Relaxed structures from a DFT study of these cases:
- C on O's site with added F near the interface of amorphous SiO2 on amorphous InGaZnO4
- C on O's site near the interface of amorphous SiO2 on amorphous InGaZnO4

They can include metastable forms and reference structures, such as a clean host or a free molecule. Learned potentials proposed many of the starting structures, and made any amorphous part.

A periodic cell (CFGa20In20O149Si35Zn20, charge +3), relaxed in r2SCAN:
246
Lattice="11 0 0 0 11 0 0 0 26.3236" pbc="T T T"
Si 9.358 10.1 0.126
O 4.77 10.287 0.1
O 7.663 9.96 0.216
O 6.758 1.901 0.425
O 9.804 0.558 0.516
O 1.589 7.481 0.527
Zn 8.893 2.164 0.572
O 4.673 3.749 0.59
Zn 0.476 5.799 0.564
Ga 6.319 0.163 0.726
O 2.193 2.514 0.753
In 5.403 5.806 0.876
O 2.125 10.403 0.862
O 9.566 6.055 0.962
O 6.573 7.523 1.182
O 10.051 9.047 1.192
In 8.595 7.6 1.79
Ga 0.98 8.743 1.874
Zn 3.064 3.87 1.976
O 9.139 3.285 2.133
In 1.983 1.014 2.215
O 1.141 4.758 2.2
O 6.104 10.793 2.504
O 4.35 5.421 2.687
Zn 4.71 9.353 2.677
Ga 10.766 3.634 2.847
O 2.822 8.449 2.85
O 0.107 7.505 3.107
O 6.05 2.85 3.159
O 0.812 10.22 3.225
O 0.551 2.047 3.342
Zn 7.915 2.519 3.349
O 3.591 10.939 3.364
O 3.24 2.544 3.507
O 8.207 8.505 3.622
Ga 5.603 4.518 3.765
Zn 3.76 6.985 3.761
Zn 7.535 10.283 3.754
Zn 0.922 5.924 3.851
In 5.132 1.2 4.019
O 7.074 5.61 3.953
O 8.628 0.864 4.079
Ga 2.371 9.804 4.153
O 5.207 8.237 4.313
O 10.421 4.576 4.487
In 10.709 0.599 4.582
In 10.02 8.196 4.725
Zn 6.934 7.42 4.798
O 2.483 6.171 5.036
Ga 2.647 2.17 5.216
O 6.339 10.88 5.291
In 8.413 4.887 5.419
O 1.786 0.546 5.48
O 4.851 4.574 5.454
O 7.346 3.043 5.561
O 10.012 9.98 5.722
O 2.799 9.064 5.765
O 8.715 6.92 5.853
O 4.362 1.822 6.015
Zn 5.158 9.373 6.003
In 8.018 1.11 6.178
O 10.172 1.86 6.23
Zn 10.926 3.665 6.194
O 0.296 7.268 6.18
O 1.922 3.543 6.297
Ga 3.249 4.94 6.31
Ga 2.076 7.524 6.501
Ga 5.703 3.371 6.685
O 6.32 8.005 6.949
O 9.566 4.776 7.306
In 2.171 10.496 7.309
Ga 10.017 6.68 7.418
O 6.721 4.797 7.513
O 3.314 6.451 7.491
Zn 10.01 9.855 7.632
O 6.283 1.769 7.722
Zn 5.523 6.38 7.728
O 4.075 3.904 7.835
O 4.412 10.119 7.768
Ga 4.635 0.957 7.873
O 8.053 10.692 7.87
Ga 7.496 8.842 8.083
Zn 10.618 1.689 8.177
O 1.79 8.623 8.239
O 2.81 1.276 8.341
O 9.224 8.168 8.308
O 8.792 2.29 8.449
Ga 2.525 3.104 8.435
O 0.392 10.93 8.408
Ga 8.066 4.021 8.581
O 0.432 6.166 8.703
O 0.715 3.229 8.845
Ga 7.472 1.157 9.113
In 2.246 6.981 9.411
Ga 10.862 4.686 9.598
O 4.809 7.324 9.583
O 6.844 9.114 9.807
O 4.948 0.839 9.891
O 9.048 4.922 9.933
O 6.71 6.32 9.862
Zn 0.883 9.598 9.945
O 6.925 3.222 9.978
In 4.831 9.675 9.993
Zn 5.117 2.938 10.287
O 3.212 3.087 10.316
C 5.657 6.797 10.393
F 3.193 5.703 10.692
O 2.836 10.026 10.726
O 7.735 0.582 10.837
In 2.881 1.07 10.817
O 10.319 10.334 10.85
O 1.366 8.012 11.101
In 8.404 9.564 11.144
Ga 8.104 5.895 11.154
O 0.538 4.995 11.312
O 9.711 2.569 11.485
Zn 2.326 4.174 11.597
O 8.992 7.419 11.668
Ga 10.484 0.914 11.796
In 7.714 2.462 11.799
O 1.169 1.66 11.915
O 4.76 8.621 12.128
O 5.668 2.586 12.323
Ga 5.49 6.69 12.417
In 0.191 6.9 12.383
O 7.004 5.299 12.498
Zn 10.678 3.84 12.629
In 2.658 8.956 12.753
O 3.516 1.095 12.894
O 4.385 5.452 13.214
O 7.576 9.437 13.151
O 9.814 0.085 13.386
Si 4.974 1.522 13.435
O 2.134 6.874 13.441
O 5.917 0.212 13.541
O 2.189 4.151 13.518
O 10.095 5.546 13.596
Zn 8.621 7.891 13.628
Ga 5.67 9.339 13.616
O 10.498 8.453 13.702
O 1.326 10.35 13.726
In 1.792 1.843 13.998
O 8.077 2.214 14.009
In 5.914 4.072 14.047
Si 2.917 5.55 13.995
Zn 7.856 0.215 14.087
O 10.766 2.682 14.147
O 6.2 7.469 14.128
Si 10.803 9.983 14.139
O 3.978 9.286 14.537
O 4.902 2.438 14.731
Si 9.374 2.633 14.97
Si 9.644 5.537 15.162
O 8.458 6.729 15.241
O 8.973 4.115 15.493
Si 6.785 6.692 15.492
O 6.326 5.197 15.618
O 3.265 5.656 15.552
O 10.322 10.135 15.693
O 2.024 2.076 15.952
O 10.872 5.812 16.145
Si 3.933 9.744 16.119
O 9.592 1.638 16.212
O 5.325 10.577 16.231
O 7.819 10.846 16.327
O 2.633 10.599 16.48
Si 9.434 0.09 16.653
O 6.421 7.538 16.796
O 4.285 3.755 17.074
Si 3.46 5.124 17.078
O 4.039 8.524 17.146
Si 6.433 0.217 17.207
Si 2.358 1.072 17.151
O 6.198 1.809 17.333
O 1.95 4.963 17.651
Si 0.446 5.57 17.654
Si 5.139 7.554 17.829
O 4.376 6.144 17.948
O 3.687 1.443 18.018
Si 4.87 2.548 17.958
O 1.122 0.998 18.178
O 9.786 10.832 18.183
O 0.489 7.046 18.307
O 10.449 4.59 18.467
O 6.468 10.552 18.669
Si 10.808 0.765 19.07
O 5.762 8.097 19.222
O 9.96 2.12 19.307
O 5.317 3.104 19.409
O 2.573 8.1 19.607
Si 1.115 7.404 19.747
Si 10.266 3.631 19.768
Si 5.869 9.611 19.857
O 4.335 9.962 20.247
O 0.21 0.062 20.448
O 3.104 4.035 20.415
O 0.142 8.434 20.518
O 0.628 3.538 20.619
O 1.298 6.042 20.583
Si 4.685 3.878 20.673
O 9.085 4.197 20.739
O 5.247 5.392 20.846
Si 3.319 8.853 20.843
Si 1.748 4.581 21.081
O 6.716 9.771 21.212
Si 0.593 9.768 21.332
O 4.072 7.708 21.729
O 2.178 9.648 21.668
O 4.959 3.044 22.027
Si 5.01 6.43 22.068
Si 8.821 3.99 22.323
O 6.485 6.95 22.445
O 7.54 3.053 22.561
O 1.906 4.678 22.682
O 10.833 9.852 22.732
Si 6.746 10.373 22.745
O 6.068 0.841 22.814
O 8.907 8.047 22.885
Si 6.103 2.435 22.989
O 10.18 3.435 23.001
O 8.542 5.415 23.126
O 8.324 10.608 23.079
O 4.348 5.582 23.312
Si 7.848 6.903 23.267
Si 9.439 9.498 23.42
O 6.073 9.39 23.819
Si 2.905 5.058 23.88
O 5.767 2.852 24.529
Si 10.597 3.424 24.572
O 2.333 6.351 24.698
O 0.758 2.334 24.842
O 2.975 3.711 24.806
O 7.564 6.96 24.879
O 9.719 9.472 25.006
O 2.838 9.094 25.085
O 3.009 0.919 25.178
O 10.932 4.906 25.189
O 9.147 3.155 25.3
Si 2.267 2.375 25.447
In 8.728 5.257 25.598
In 6.161 8.478 25.617
Si 2.756 7.568 25.679
Si 3.167 10.465 25.922
Si 5.971 3.206 26.09
O 4.314 7.265 26.134
O 6.896 4.553 26.302

A periodic cell (CFGa20In20O149Si35Zn20, charge +3), relaxed in r2SCAN:
246
Lattice="11 0 0 0 11 0 0 0 26.3236" pbc="T T T"
Si 9.357 10.101 0.125
O 4.762 10.28 0.103
O 7.661 9.95 0.21
O 6.754 1.898 0.419
O 9.793 0.559 0.523
O 1.58 7.474 0.518
Zn 8.889 2.169 0.582
O 4.67 3.745 0.591
Zn 0.466 5.792 0.568
Ga 6.319 0.158 0.713
O 2.196 2.502 0.754
In 5.395 5.801 0.873
O 2.113 10.394 0.854
O 9.554 6.054 0.957
O 6.549 7.531 1.188
O 10.048 9.047 1.193
In 8.579 7.604 1.767
Ga 0.978 8.739 1.86
Zn 3.059 3.86 1.974
O 9.14 3.286 2.147
In 1.987 1.002 2.214
O 1.138 4.744 2.199
O 6.117 10.781 2.492
O 4.352 5.406 2.692
Zn 4.73 9.334 2.652
O 2.847 8.438 2.821
Ga 10.773 3.615 2.86
O 0.127 7.494 3.097
O 6.055 2.832 3.155
O 0.825 10.203 3.224
O 0.554 2.027 3.341
Zn 7.924 2.507 3.363
O 3.599 10.93 3.352
O 3.242 2.544 3.516
O 8.215 8.483 3.614
Zn 3.772 6.984 3.748
Zn 7.556 10.265 3.729
Ga 5.598 4.494 3.764
Zn 0.921 5.91 3.849
In 5.149 1.174 4.006
O 7.063 5.583 3.978
O 8.652 0.842 4.064
Ga 2.391 9.773 4.131
O 5.22 8.227 4.305
O 10.452 4.54 4.515
In 10.73 0.58 4.592
In 10.034 8.176 4.712
Zn 6.946 7.405 4.798
O 2.493 6.161 5.017
Ga 2.682 2.143 5.225
O 6.361 10.855 5.271
In 8.421 4.864 5.427
O 1.798 0.539 5.483
O 7.369 3.002 5.543
O 4.845 4.522 5.467
O 2.806 9.037 5.744
O 10.017 9.957 5.714
O 8.736 6.897 5.839
O 4.396 1.803 6.005
Zn 5.174 9.36 5.996
In 8.033 1.06 6.156
Zn 10.935 3.629 6.237
O 0.315 7.245 6.166
O 10.175 1.825 6.257
Ga 3.252 4.944 6.265
O 1.984 3.524 6.359
Ga 2.094 7.506 6.518
Ga 5.738 3.321 6.662
O 6.339 7.981 6.937
O 9.573 4.749 7.303
In 2.193 10.466 7.302
Ga 10.037 6.649 7.404
O 6.745 4.776 7.469
O 3.349 6.374 7.484
Zn 10.039 9.796 7.621
O 6.313 1.725 7.71
Zn 5.545 6.362 7.71
O 4.424 10.101 7.739
O 8.081 10.649 7.849
Ga 4.641 0.939 7.889
O 4.191 3.773 7.962
Ga 7.512 8.802 8.086
Zn 10.593 1.63 8.216
O 1.844 8.578 8.206
O 2.806 1.251 8.306
O 9.238 8.126 8.299
Ga 2.485 3.063 8.398
O 0.405 10.877 8.401
O 8.78 2.268 8.513
Ga 8.066 4.007 8.59
O 0.464 6.133 8.675
O 0.673 3.211 8.809
Ga 7.475 1.063 9.079
In 2.242 6.978 9.435
Ga 10.859 4.678 9.593
O 4.769 7.363 9.581
Zn 5.026 3.301 9.84
O 6.661 6.336 9.828
O 6.859 9.113 9.798
O 4.956 0.819 9.858
O 9.047 4.96 9.907
O 6.86 3.374 9.977
Zn 0.901 9.659 9.995
In 4.833 9.678 9.996
O 3.163 3.106 10.285
C 5.624 6.83 10.382
F 3.201 5.681 10.683
O 2.827 10.063 10.742
O 7.685 0.579 10.82
O 10.305 10.4 10.84
In 2.981 1.112 10.869
Ga 8.082 5.922 11.119
O 1.352 8.031 11.088
In 8.411 9.583 11.154
O 0.519 5.003 11.309
O 9.642 2.587 11.489
Zn 2.291 4.157 11.603
O 8.983 7.44 11.645
In 7.619 2.472 11.737
Ga 10.487 0.967 11.816
O 1.182 1.706 11.911
O 4.765 8.653 12.131
O 5.655 2.626 12.385
Ga 5.5 6.721 12.418
In 0.181 6.921 12.382
O 7.001 5.373 12.492
Zn 10.597 3.872 12.615
In 2.661 8.983 12.765
O 3.515 1.109 12.942
O 7.577 9.463 13.144
O 4.386 5.496 13.221
O 9.816 0.111 13.386
O 2.125 6.899 13.432
Si 4.976 1.554 13.48
O 2.198 4.177 13.521
O 5.915 0.236 13.568
O 10.08 5.574 13.597
Zn 8.597 7.894 13.616
Ga 5.671 9.369 13.627
O 10.473 8.472 13.685
O 1.318 10.351 13.718
In 1.789 1.916 14.004
O 8.07 2.238 14.003
In 5.901 4.084 14.042
Si 2.918 5.582 13.993
Zn 7.858 0.251 14.073
O 10.753 2.717 14.133
O 6.203 7.508 14.137
Si 10.794 9.997 14.133
O 3.977 9.3 14.544
O 4.876 2.459 14.782
Si 9.362 2.651 14.962
Si 9.634 5.557 15.166
O 8.451 6.751 15.249
O 8.969 4.134 15.498
Si 6.778 6.714 15.496
O 6.316 5.219 15.606
O 3.25 5.684 15.555
O 10.314 10.142 15.687
O 1.993 2.106 15.966
O 10.865 5.833 16.146
Si 3.928 9.767 16.124
O 9.598 1.651 16.199
O 5.321 10.594 16.24
O 7.816 10.864 16.334
O 2.628 10.628 16.474
Si 9.432 0.105 16.646
O 6.409 7.551 16.804
O 4.282 3.783 17.081
Si 3.45 5.146 17.078
Si 6.432 0.235 17.212
Si 2.351 1.097 17.152
O 4.028 8.55 17.156
O 6.2 1.827 17.338
O 1.941 4.975 17.652
Si 0.438 5.584 17.654
Si 5.125 7.574 17.834
O 3.684 1.465 18.013
Si 4.869 2.569 17.953
O 4.358 6.168 17.954
O 1.127 1.013 18.193
O 9.789 10.846 18.176
O 0.485 7.057 18.313
O 10.439 4.605 18.467
O 6.462 10.57 18.677
Si 10.804 0.777 19.069
O 5.752 8.114 19.228
O 9.952 2.131 19.306
O 5.318 3.118 19.408
O 2.57 8.112 19.615
Si 10.259 3.643 19.765
Si 1.112 7.413 19.753
Si 5.863 9.627 19.86
O 4.331 9.977 20.261
O 3.1 4.043 20.411
O 0.197 0.072 20.451
O 0.138 8.442 20.524
O 0.622 3.548 20.614
O 1.297 6.052 20.591
Si 4.681 3.889 20.669
O 9.081 4.208 20.742
O 5.238 5.404 20.847
Si 3.314 8.866 20.852
Si 1.744 4.586 21.077
O 6.713 9.779 21.216
Si 0.586 9.78 21.332
O 4.065 7.719 21.739
O 2.17 9.661 21.673
O 4.955 3.054 22.024
Si 5.001 6.438 22.07
Si 8.818 3.994 22.324
O 6.478 6.954 22.452
O 7.535 3.059 22.563
O 1.902 4.67 22.68
O 10.824 9.863 22.732
Si 6.737 10.38 22.749
O 6.061 0.849 22.814
O 8.901 8.051 22.891
Si 6.096 2.443 22.986
O 10.175 3.435 23.004
O 8.539 5.418 23.134
O 8.313 10.611 23.095
O 4.341 5.585 23.313
Si 7.842 6.907 23.271
Si 9.434 9.503 23.422
O 6.056 9.4 23.821
Si 2.9 5.052 23.876
O 5.76 2.858 24.527
Si 10.592 3.418 24.575
O 2.322 6.345 24.692
O 0.754 2.328 24.845
O 2.97 3.707 24.807
O 7.557 6.964 24.884
O 9.724 9.474 25.008
O 2.834 9.087 25.08
O 3.006 0.912 25.175
O 10.928 4.9 25.193
O 9.144 3.149 25.304
Si 2.265 2.369 25.446
In 8.724 5.253 25.59
In 6.144 8.474 25.61
Si 2.747 7.56 25.672
Si 3.16 10.457 25.917
Si 5.967 3.204 26.087
O 4.304 7.255 26.127
O 6.892 4.552 26.305

A periodic cell (CFGa20In20O149Si35Zn20, charge +2, net moment 1 μB), relaxed in r2SCAN:
246
Lattice="11 0 0 0 11 0 0 0 26.3236" pbc="T T T"
Si 9.344 10.101 0.107
O 4.754 10.298 0.093
O 7.649 9.983 0.186
O 6.746 1.916 0.411
O 9.798 0.567 0.457
Zn 0.486 5.803 0.536
O 1.579 7.495 0.513
Zn 8.876 2.165 0.582
O 4.66 3.775 0.573
Ga 6.304 0.179 0.704
O 2.184 2.523 0.724
O 2.105 10.421 0.829
In 5.413 5.822 0.886
O 9.582 6.051 0.954
O 6.622 7.512 1.165
O 10.034 9.063 1.184
In 8.636 7.584 1.834
Ga 0.958 8.757 1.87
Zn 3.051 3.893 1.952
O 9.113 3.291 2.129
In 1.958 1.031 2.185
O 1.132 4.775 2.173
O 6.09 10.82 2.478
Zn 4.672 9.394 2.64
O 4.334 5.45 2.671
Ga 10.746 3.659 2.824
O 2.769 8.481 2.828
O 6.03 2.899 3.122
O 0.045 7.524 3.092
O 0.782 10.252 3.191
O 0.534 2.073 3.311
O 3.57 10.964 3.327
Zn 7.898 2.562 3.39
O 3.224 2.566 3.459
O 8.199 8.544 3.624
Ga 5.601 4.564 3.75
Zn 3.725 7.021 3.729
Zn 7.509 10.316 3.746
Zn 0.891 5.95 3.831
O 7.076 5.66 3.909
In 5.114 1.239 3.974
O 8.614 0.88 4.081
Ga 2.338 9.848 4.137
O 5.176 8.273 4.248
O 10.402 4.612 4.45
In 10.691 0.625 4.561
In 10.003 8.227 4.749
Zn 6.91 7.464 4.772
O 2.461 6.199 4.993
Ga 2.618 2.206 5.166
O 6.307 10.924 5.255
O 1.785 0.568 5.429
In 8.403 4.934 5.401
O 7.35 3.081 5.487
O 4.87 4.672 5.451
O 2.751 9.081 5.737
O 10.071 10.004 5.744
O 8.688 6.957 5.857
Zn 5.124 9.416 5.931
O 4.343 1.888 5.952
In 8.013 1.157 6.192
O 10.189 1.901 6.189
O 1.907 3.58 6.235
Zn 10.92 3.708 6.166
O 0.268 7.248 6.174
Ga 3.221 4.97 6.274
Ga 2.035 7.548 6.48
Ga 5.701 3.403 6.648
O 6.299 8.038 6.851
O 9.566 4.803 7.277
In 2.123 10.534 7.279
Ga 9.995 6.701 7.437
O 6.761 4.809 7.457
O 3.222 6.463 7.471
O 6.276 1.791 7.632
Zn 5.561 6.362 7.559
Zn 9.971 9.906 7.663
O 4.374 10.165 7.672
Ga 4.617 1.004 7.782
O 4.071 3.944 7.788
O 8.015 10.704 7.853
Ga 7.462 8.86 8.025
Zn 10.618 1.728 8.148
O 1.766 8.665 8.24
O 2.806 1.317 8.3
O 8.772 2.285 8.344
O 9.191 8.194 8.306
Ga 2.541 3.141 8.424
O 0.375 10.975 8.409
Ga 8.098 4.037 8.546
O 0.402 6.198 8.737
O 0.732 3.256 8.806
Ga 7.424 1.234 9.124
In 2.223 7 9.399
O 4.947 7.009 9.378
Ga 10.895 4.681 9.615
O 4.949 0.871 9.799
O 6.771 9.06 9.752
In 4.789 9.72 9.849
O 6.928 3.151 9.871
O 9.094 4.85 9.929
Zn 0.902 9.61 9.939
O 6.897 6.226 9.965
Zn 5.136 2.885 10.314
O 3.225 3.159 10.309
C 5.736 6.581 10.283
O 2.851 10.05 10.731
O 7.767 0.606 10.82
In 2.891 1.101 10.81
O 10.321 10.277 10.842
F 3.242 5.919 10.988
In 8.378 9.537 11.044
O 1.385 8.017 11.133
O 0.586 4.976 11.325
Ga 8.212 5.754 11.279
O 9.761 2.534 11.447
Zn 2.316 4.124 11.653
O 9.025 7.315 11.74
Ga 10.48 0.872 11.762
In 7.754 2.575 11.783
O 1.176 1.627 11.91
Ga 4.819 6.647 12.018
O 4.669 8.495 12.133
O 5.666 2.472 12.253
In 0.21 6.888 12.419
O 7.451 4.634 12.495
Zn 10.665 3.797 12.631
In 2.62 9.001 12.787
O 3.513 1.083 12.909
O 7.577 9.423 13.007
O 4.487 5.449 13.32
O 9.826 0.062 13.377
Si 5.001 1.477 13.416
O 5.864 0.105 13.547
O 2.205 6.829 13.459
O 2.265 4.11 13.565
O 10.197 5.486 13.632
Zn 8.563 7.875 13.649
Ga 5.704 9.195 13.617
O 10.486 8.43 13.727
O 1.313 10.356 13.789
Zn 7.832 0.194 13.906
In 1.777 1.757 14.006
O 8.096 2.144 14.033
In 6.096 4.037 14.066
Si 2.965 5.509 14.062
O 10.786 2.628 14.157
Si 10.778 9.96 14.157
O 6.429 7.566 14.306
O 3.986 9.223 14.543
O 5.027 2.421 14.7
Si 9.392 2.566 14.981
Si 9.721 5.47 15.186
O 8.579 6.673 15.327
O 9.014 4.058 15.501
O 6.372 5.205 15.641
O 3.279 5.633 15.621
Si 6.906 6.686 15.602
O 10.306 10.096 15.709
O 2.093 1.968 15.953
O 10.979 5.701 16.148
Si 3.973 9.662 16.13
O 9.612 1.593 16.241
O 5.322 10.549 16.252
O 7.82 10.788 16.383
O 2.663 10.481 16.557
Si 9.421 0.046 16.672
O 6.571 7.417 16.99
O 4.311 3.699 17.085
Si 3.504 5.078 17.131
O 4.15 8.419 17.124
Si 6.44 0.169 17.225
Si 2.397 0.982 17.168
O 6.222 1.764 17.367
O 2.003 4.914 17.732
Si 0.5 5.517 17.672
Si 5.213 7.475 17.897
O 3.713 1.383 18.045
Si 4.889 2.494 17.975
O 4.423 6.076 18.022
O 1.151 0.949 18.189
O 9.806 10.79 18.201
O 0.511 7.012 18.291
O 10.477 4.561 18.483
O 6.449 10.505 18.693
Si 10.829 0.728 19.068
O 9.99 2.088 19.309
O 5.739 8.059 19.316
O 5.318 3.065 19.429
O 2.572 8.097 19.6
Si 1.117 7.391 19.733
Si 10.28 3.599 19.774
Si 5.857 9.59 19.892
O 4.326 9.952 20.291
O 3.105 4.027 20.424
O 0.225 0.045 20.461
O 0.136 8.417 20.501
O 0.631 3.525 20.646
O 1.298 6.035 20.579
Si 4.683 3.852 20.68
O 9.079 4.159 20.724
O 5.262 5.359 20.86
Si 3.312 8.827 20.853
Si 1.749 4.577 21.085
O 6.715 9.775 21.238
Si 0.588 9.742 21.333
O 4.048 7.668 21.733
O 2.166 9.604 21.688
O 4.936 3.016 22.037
Si 5.011 6.409 22.066
Si 8.808 3.974 22.307
O 6.478 6.954 22.43
O 7.522 3.043 22.55
O 1.908 4.697 22.683
O 10.823 9.831 22.73
Si 6.741 10.368 22.769
O 6.061 0.834 22.852
O 8.898 8.039 22.861
Si 6.09 2.43 22.999
O 10.161 3.418 22.994
O 8.534 5.406 23.089
O 8.32 10.602 23.1
Si 7.844 6.891 23.246
O 4.362 5.567 23.32
Si 9.43 9.48 23.418
O 6.064 9.377 23.83
Si 2.913 5.058 23.881
O 5.759 2.873 24.528
Si 10.585 3.423 24.563
O 2.352 6.348 24.71
O 0.751 2.335 24.817
O 2.975 3.702 24.787
O 7.569 6.946 24.856
O 9.707 9.434 25.002
O 3.004 0.921 25.146
O 2.838 9.096 25.069
O 10.928 4.911 25.162
O 9.143 3.162 25.305
Si 2.259 2.373 25.424
In 8.726 5.261 25.603
In 6.185 8.473 25.628
Si 2.761 7.578 25.683
Si 3.157 10.471 25.902
Si 5.961 3.224 26.089
O 4.317 7.287 26.152
O 6.893 4.563 26.302

A periodic cell (CFGa20In20O149Si35Zn20, charge +1), relaxed in r2SCAN:
246
Lattice="11 0 0 0 11 0 0 0 26.3236" pbc="T T T"
Si 9.342 10.068 0.107
O 4.749 10.272 0.078
O 7.647 9.961 0.16
O 6.741 1.886 0.38
O 9.797 0.533 0.458
O 1.544 7.46 0.484
Zn 8.856 2.126 0.586
O 4.656 3.743 0.559
Zn 0.468 5.754 0.567
Ga 6.303 0.153 0.686
O 2.166 2.495 0.701
O 2.085 10.416 0.769
In 5.413 5.796 0.881
O 9.559 5.994 0.968
O 6.632 7.48 1.161
O 10.017 9.016 1.175
Zn 3.014 3.869 1.937
In 8.646 7.54 1.862
Ga 0.924 8.696 1.861
In 1.901 0.99 2.151
O 9.077 3.183 2.171
O 1.078 4.709 2.186
O 6.095 10.775 2.45
O 4.324 5.399 2.64
Zn 4.653 9.352 2.576
O 2.755 8.435 2.743
Ga 10.708 3.582 2.852
O 6.042 2.83 3.119
O 0.009 7.456 3.077
O 0.769 10.228 3.11
O 3.542 10.922 3.242
O 0.521 2.016 3.36
O 3.2 2.543 3.412
Zn 7.911 2.452 3.486
O 8.226 8.532 3.635
Ga 5.591 4.504 3.705
Zn 3.693 6.988 3.683
Zn 7.452 10.265 3.787
In 5.073 1.179 3.923
O 7.066 5.589 3.885
Zn 0.803 5.869 3.895
Ga 2.31 9.803 4.064
O 8.638 0.753 4.196
O 5.185 8.207 4.156
O 10.351 4.487 4.49
In 10.702 0.546 4.628
Zn 6.9 7.411 4.736
In 10.004 8.133 4.786
O 2.469 6.086 4.894
Ga 2.597 2.196 5.114
O 6.217 10.878 5.219
O 1.821 0.546 5.366
O 4.862 4.609 5.421
In 8.372 4.911 5.435
O 7.39 2.994 5.464
O 2.741 8.963 5.594
O 8.612 6.939 5.823
Zn 5.049 9.33 5.848
O 10.668 9.784 5.772
O 4.329 1.896 5.871
O 0.269 6.885 6.043
Zn 10.868 3.585 6.231
Ga 3.207 4.937 6.227
In 7.988 1.088 6.316
O 10.176 1.775 6.317
O 1.891 3.531 6.263
Ga 1.993 7.472 6.394
Ga 5.718 3.305 6.525
O 6.227 7.951 6.828
In 1.991 10.458 7.181
O 9.557 4.742 7.298
O 3.331 6.459 7.334
O 6.766 4.712 7.381
Zn 5.489 6.292 7.441
Ga 10.162 6.576 7.519
O 4.212 10.133 7.451
O 8.237 10.373 7.459
O 6.187 1.727 7.574
Ga 4.521 0.922 7.671
Zn 10.113 9.695 7.652
O 4.021 3.816 7.781
O 1.484 8.562 7.927
Ga 7.535 8.707 7.908
O 2.757 1.252 8.224
Zn 10.404 1.592 8.336
Ga 2.377 3.029 8.336
O 9.253 8.002 8.298
O 8.539 2.158 8.447
Ga 8.101 3.997 8.542
O 0.36 10.921 8.5
O 0.596 3.185 8.799
O 0.599 6.132 8.761
Ga 6.854 1.432 9.36
O 5.029 5.907 9.364
In 2.389 7.328 9.382
O 5.019 0.672 9.641
Zn 4.904 3.851 9.56
O 6.777 9.127 9.566
In 4.569 9.392 9.599
Ga 10.943 4.685 9.667
O 6.701 3.318 9.858
O 9.104 4.843 9.918
O 7.024 6.429 10.05
O 3.177 3.221 10.225
Zn 0.88 9.868 10.156
C 5.812 6.264 10.31
O 7.605 0.762 10.892
In 3.227 1.223 10.899
In 8.261 9.733 10.901
O 2.753 10.255 10.857
O 10.203 10.49 10.88
F 3.157 5.979 11.082
O 1.345 8.176 11.159
Ga 8.335 5.836 11.302
O 0.558 5.002 11.382
O 9.719 2.62 11.513
Zn 2.262 4.09 11.657
In 7.688 2.728 11.786
O 9.162 7.361 11.763
Ga 10.54 1.019 11.863
O 1.265 1.761 11.931
Ga 4.763 6.675 11.944
O 4.692 8.495 12.188
O 5.691 2.563 12.401
In 0.251 6.963 12.443
O 7.488 4.748 12.494
Zn 10.624 3.875 12.704
In 2.655 9.114 12.788
O 7.576 9.496 12.864
O 3.59 1.134 13.016
O 9.877 0.152 13.448
O 4.513 5.568 13.36
O 2.206 6.91 13.498
Si 5.072 1.548 13.553
O 2.313 4.173 13.572
Zn 8.589 7.99 13.608
Ga 5.739 9.252 13.611
O 5.919 0.159 13.67
Zn 7.886 0.282 13.737
O 10.229 5.557 13.679
O 10.503 8.507 13.774
O 1.341 10.433 13.836
In 1.817 1.842 14.028
O 8.128 2.214 14.053
In 6.063 4.119 14.064
Si 2.984 5.587 14.071
O 10.81 2.679 14.206
Si 10.814 10.027 14.213
O 6.599 7.755 14.398
O 4.018 9.294 14.561
O 5.065 2.485 14.842
Si 9.403 2.613 15.022
Si 9.759 5.525 15.229
O 8.656 6.739 15.414
O 9.053 4.112 15.55
O 6.404 5.319 15.606
O 3.28 5.672 15.643
Si 6.995 6.778 15.648
O 10.351 10.151 15.767
O 2.119 2.017 15.983
Si 4.002 9.71 16.149
O 0.044 5.725 16.167
O 9.607 1.635 16.285
O 5.34 10.598 16.321
O 7.854 10.783 16.493
O 2.691 10.522 16.597
Si 9.442 0.085 16.719
O 4.359 3.756 17.112
Si 3.53 5.119 17.145
O 6.617 7.447 17.062
O 4.177 8.446 17.122
Si 2.434 1.029 17.191
Si 6.474 0.202 17.279
O 6.278 1.802 17.409
Si 0.541 5.545 17.69
O 2.039 4.935 17.772
Si 5.232 7.512 17.916
Si 4.936 2.537 17.98
O 4.435 6.119 18.048
O 3.754 1.433 18.061
O 1.203 1.011 18.234
O 9.865 10.822 18.242
O 0.55 7.041 18.311
O 10.502 4.602 18.5
O 6.444 10.561 18.763
Si 10.877 0.769 19.096
O 10.017 2.119 19.335
O 5.36 3.101 19.442
O 5.722 8.098 19.35
O 2.599 8.141 19.633
Si 10.298 3.634 19.781
Si 1.147 7.428 19.75
Si 5.863 9.619 19.935
O 3.123 4.05 20.413
O 4.344 9.986 20.38
O 0.279 0.09 20.494
O 0.157 8.454 20.509
O 1.332 6.076 20.606
O 0.644 3.566 20.658
Si 4.698 3.87 20.681
O 9.089 4.186 20.727
O 5.276 5.375 20.881
Si 3.329 8.848 20.905
Si 1.775 4.606 21.083
O 6.744 9.766 21.271
Si 0.607 9.771 21.353
O 2.175 9.609 21.743
O 4.05 7.671 21.776
O 4.932 3.017 22.033
Si 5.022 6.416 22.091
Si 8.81 3.974 22.303
O 6.489 6.966 22.447
O 7.52 3.044 22.53
O 1.937 4.695 22.681
O 10.816 9.856 22.734
Si 6.743 10.365 22.796
O 6.064 0.833 22.854
O 8.911 8.037 22.861
Si 6.09 2.429 22.987
O 10.153 3.405 22.995
O 8.538 5.401 23.097
O 8.316 10.599 23.151
O 4.389 5.559 23.343
Si 7.859 6.891 23.254
Si 9.436 9.478 23.43
O 6.048 9.379 23.849
Si 2.934 5.041 23.886
O 5.763 2.876 24.512
Si 10.584 3.399 24.562
O 2.361 6.325 24.706
O 0.757 2.311 24.788
O 2.983 3.679 24.778
O 7.585 6.941 24.862
O 2.843 9.066 25.049
O 9.73 9.405 25.007
O 3.021 0.905 25.109
O 10.927 4.885 25.164
O 9.149 3.131 25.313
Si 2.263 2.346 25.404
In 8.724 5.236 25.599
In 6.184 8.451 25.636
Si 2.751 7.556 25.682
Si 3.155 10.453 25.872
Si 5.957 3.202 26.078
O 4.306 7.269 26.168
O 6.891 4.541 26.293
